DFT results

## GeAsN$_{3}$ (P2$_{1}$, no. 4)
HSE06 hybrid DFT results
largest principal value of the lattice thermal conductivity tensor at 300 K (HSE06, phonon BTE): 50.26 W/(m·K)
increase in lattice thermal conductivity on isotopic purification at 300 K (HSE06): 3.2 %

## Y$_{2}$GeP (C2/m, no. 12), temperature: 300
HSE06 hybrid DFT results
remark: without scattering by electrons; metallic, and in good metals electrons carry most of the heat; the lattice part leaves out scattering by electrons, so may be too high
largest principal value of the lattice thermal conductivity tensor at 300 K (HSE06, phonon BTE): 6.98 W/(m·K)
average isotopically pure lattice thermal conductivity at 300 K (BTE, HSE06): 6.33 W/(m·K)
phonon thermal conductivity along a at 300 K from the BTE with HSE06 force constants: 6.06 W/(m·K)
phononic thermal conductivity κ$_{ph}$ parallel to the crystallographic b axis at 300 K from the BTE at the HSE06 level: 6.01 W/(m·K)
κ$_{L}$ along c at 300 K (HSE06, phonon BTE): 6.79 W/(m·K)

## Ag2CdSnSe3S (Pc), temperature: 300
HSE06 hybrid DFT results
largest principal value of the lattice thermal conductivity tensor at 300 K (HSE06, phonon BTE): 1.11 W/(m·K)
average isotopically pure lattice thermal conductivity at 300 K (BTE, HSE06): 1.01 W/(m·K)
4ph share of the total scattering rate of heat-carrying phonons at 300 K (HSE06 phonon BTE): 28.4 %
Λ$_{50}$ at 300 K (phonon BTE, HSE06): 83.9 nm
phonon thermal conductivity along a at 300 K from the BTE with HSE06 force constants: 0.94 W/(m·K)
phononic thermal conductivity κ$_{ph}$ parallel to the crystallographic b axis at 300 K from the BTE at the HSE06 level: 0.96 W/(m·K)

## iron trialuminide (P4$_{2}$/mnm, no. 136)
HSE06 hybrid DFT results
largest principal value of the lattice thermal conductivity tensor at 300 K (HSE06, phonon BTE): 11.06 W/(m·K)

## CdCuAgSiSe$_{4}$ (I-4, no. 82), temperature: 300
HSE06 hybrid DFT results
largest principal value of the lattice thermal conductivity tensor at 300 K (HSE06, phonon BTE): 1.63 W/(m·K)
average isotopically pure lattice thermal conductivity at 300 K (BTE, HSE06): 1.55 W/(m·K)
4ph share of the total scattering rate of heat-carrying phonons at 300 K (HSE06 phonon BTE): 19.1 %
Λ$_{50}$ at 300 K (phonon BTE, HSE06): 73.6 nm
phonon thermal conductivity along a at 300 K from the BTE with HSE06 force constants: 1.63 W/(m·K)
phononic thermal conductivity κ$_{ph}$ parallel to the crystallographic b axis at 300 K from the BTE at the HSE06 level: 1.63 W/(m·K)

## ZnMg$_{2}$SeS$_{2}$ (Cmc2$_{1}$, no. 36), temperature: 300
HSE06 hybrid DFT results
largest principal value of the lattice thermal conductivity tensor at 300 K (HSE06, phonon BTE): 13.00 W/(m·K)
average isotopically pure lattice thermal conductivity at 300 K (BTE, HSE06): 11.80 W/(m·K)
4ph share of the total scattering rate of heat-carrying phonons at 300 K (HSE06 phonon BTE): 8.9 %
Λ$_{50}$ at 300 K (phonon BTE, HSE06): 131.0 nm
phonon thermal conductivity along a at 300 K from the BTE with HSE06 force constants: 10.48 W/(m·K)
phononic thermal conductivity κ$_{ph}$ parallel to the crystallographic b axis at 300 K from the BTE at the HSE06 level: 10.71 W/(m·K)

## Mg$_{2}$BO$_{3}$F (Pnma, no. 62)
HSE06 hybrid DFT results
largest principal value of the lattice thermal conductivity tensor at 300 K (HSE06, phonon BTE): 10.88 W/(m·K)

## ordered AgIn$_{0.5}$Al$_{0.5}$Se$_{2}$ (I-4, no. 82), temperature: 300
HSE06 hybrid DFT results
largest principal value of the lattice thermal conductivity tensor at 300 K (HSE06, phonon BTE): 1.13 W/(m·K)
average isotopically pure lattice thermal conductivity at 300 K (BTE, HSE06): 1.12 W/(m·K)
4ph share of the total scattering rate of heat-carrying phonons at 300 K (HSE06 phonon BTE): 28.5 %
Λ$_{50}$ at 300 K (phonon BTE, HSE06): 52.1 nm
phonon thermal conductivity along a at 300 K from the BTE with HSE06 force constants: 1.13 W/(m·K)
phononic thermal conductivity κ$_{ph}$ parallel to the crystallographic b axis at 300 K from the BTE at the HSE06 level: 1.13 W/(m·K)